Simulation summary

At the HISS level, the (11-20) surface of Mg2NiSi in P63/mmc (10.2 Å film) (remark: doubtful: it includes the strain energy of another functional's geometry) shows a surface energy γ of 1.20 J/m².

At the r2SCAN+rVV10 level, Ta substituting for In in wurtzite indium(III) phosphide in P63mc (substitution level 1/18) shows a net μ_spin per cell of 2 μB and a maximum atom-resolved spin moment of 0.945 μB.

According to MVS, tetragonal potassium indium gallium telluride (K2InGaTe4) in I-4 has a calculated bandgap of 2.64 eV.

According to r2SCAN, a neutral Al vacancy (5-fold site) in CaAgAl6 in P4/mmm (32-atom cell) has an average DOS within approximately ±0.4 eV of the Fermi level of 0.259 states/eV per atom.

According to optB88-vdW, a (11-20)-oriented surface of rhombohedral zirconium tantalum tungsten carbide (ZrTa2WC4) in R3m (4.7 Å thick layer) has an E_vac − E_F of 4.38 eV.

At the optPBE-vdW level, arsenopyrite-type cobalt diantimonide shows an average DOS within approximately ±0.4 eV of the Fermi level of 0.287 states/eV per atom.

According to optB86b-vdW, C substituting for B in cubic hafnium dodecaboride (HfB12) in Fm-3m (doped with 8.33% carbon) has an average DOS within approximately ±0.4 eV of the Fermi level of 0.118 states/eV per atom.

According to mBEEF, cubic tantalum platinum silicide (TaPtSi) in F-43m has an average DOS within approximately ±0.4 eV of the Fermi level of 1.010 states/eV per atom.

At the HISS level, a (11-20)-oriented surface of rhombohedral strontium hexafluorotitanate (SrTiF6) in R-3m (14.3 Å thick layer) shows a calculated bandgap of 7.82 eV.

According to r2SCAN, a (100)-oriented surface of monoclinic RuCo2Ni2 intermetallic in C2/m (3.6 Å thick layer) has a total magnetic moment per atom of 1.20 Bohr magnetons per atom.

At the EV93 level, tetragonal Fe2Pt intermetallic in I41/amd shows a total magnetic moment per atom of 1.98 Bohr magnetons per atom.

At the PBEsol level, the monoclinic CsRbO2Cl (010) surface in Cm (9.7 Å thick layer) shows an average DOS within approximately ±0.2 eV of the Fermi level of 1.270 states/eV per atom.